Simulation summary

Ti2Ni2Ga (space group P42/mnm) by DFT-r2SCAN => E_f -0.52 eV per atom
NaLi2PaS4 (space group P2/m, monoclinic) by r2SCAN shifted to the HSE06 gap => 589 nm refractive index for polarization 46° off the c-axis 2.32, refractive index along the b axis at 589 nm 2.52, n (λ = 589 nm, E at 28° to a) 2.63
CuIn5Se8 (space group P-42m) by r2SCAN+rVV10 => single-crystal elastic constant C11 50.5 GPa, single-crystal elastic constant C12 32.1 GPa, single-crystal elastic constant C13 28.7 GPa, single-crystal elastic constant C33 51.0 GPa, single-crystal elastic constant C44 25.2 GPa, single-crystal elastic constant C66 30.0 GPa
Sr2Rh12Ge7 (space group P-6, hexagonal) by DFT-r2SCAN => shear modulus G 65.4 GPa, elastic modulus (E) 174 GPa, lateral contraction ratio ν 0.33, crystal density 9.50 g/cm3, bulk modulus under hydrostatic loading 168 GPa, elastic anisotropy index Aᵁ 0.32
Pb3MgBr8 (space group R-3m, rhombohedral) by r2SCAN shifted to the HSE06 gap with spin–orbit coupling => static refractive index n(0) 2.16, high-frequency dielectric constant ε_∞ 4.66, real refractive index (589 nm) 2.28, long-wavelength Δn 0.107, birefringence Δn at 589 nm 0.130, Abbe number 12
TiCoNiSn (space group F-43m, cubic) by DFT-r2SCAN => N_3d(E_F) of Ti in states/(eV·Ti atom) 0.70, N_3d(E_F) of Co in states/(eV·Co atom) 0.48, N_3d(E_F) of Ni in states/(eV·Ni atom) 0.60, N_5s(E_F) of Sn in states/(eV·Sn atom) 0.011, N_5p(E_F) of Sn in states/(eV·Sn atom) 0.12
CsRbPo4 (space group P4/mmm) by r2SCAN+rVV10 => avg. Bader charge (Cs) 0.74 e, avg. Bader charge (Rb) 0.77 e, avg. Bader charge (Po) -0.38 e
MgNiPt6 (space group P4/mmm) by DFT-r2SCAN => E_f -0.35 eV per atom
Fr3TcO4 (space group Pmn2_1, orthorhombic) by r2SCAN+rVV10 shifted to the HSE06 gap => refractive index along the a axis at 589 nm 1.94, refractive index along the b axis at 589 nm 1.98, index of refraction along c at a wavelength of 589 nm 1.96
KGdBeF6 (space group P2_1/m, monoclinic) by DFT-r2SCAN => Gd magnetic moment 6.87 μ_B
Ni3Ir2Ga3 (space group Cmmm) by DFT-r2SCAN => N_3d(E_F) of Ni in states/(eV·Ni atom) 0.69, N_5d(E_F) of Ir in states/(eV·Ir atom) 0.54, N_4s(E_F) of Ga in states/(eV·Ga atom) 0.041, N_4p(E_F) of Ga in states/(eV·Ga atom) 0.13
CrV2O6 (space group P4_2/mnm, tetragonal) by r2SCAN+U => bulk resistivity times mean free path along the axis where the product is largest 321 ×10⁻¹⁶ Ω m², transport spin polarization 100 %